DFT results

PET-OMat-S (machine-learned potential) gives Au₂In₃Sn (space group P4̄m2) (remark: without LO-TO splitting) an ω_max(Γ) of 133 cm⁻¹.